GaSe₂ (P1, No. 1); r2SCAN+rVV10; density-of-states mass md* for holes 8.8 m0; VB effective density of states at 300 K 6.5e+20 cm⁻³; splitting of the top two valence bands 0.32 eV
SrBiBSe4 (C2/m); r2SCAN+rVV10; density-of-states mass md* for holes 0.78 m0; VB effective density of states at 300 K 1.7e+19 cm⁻³; splitting of the top two valence bands 0.54 eV